DFT results

Li₂GeTe₃ [P1] was studied in r²SCAN, where its conduction-band effective mass equals 0.76 mₑ.
Within r²SCAN, NbReS3Se [P3m1] (remark: doubtful: it includes the strain energy of another functional's geometry) is found to have an E_form of -0.7 eV atom⁻¹.
In2Ga2Te3S [Fmm2] was studied in GGA-PBEsol, where its calculated band-gap energy equals 0.0 eV.
Within DFT-LDA, Pt3Cu2 [R-3m] (remark: doubtful: it includes the strain energy of another functional's geometry) is found to have an E_form of 0.0 eV atom⁻¹.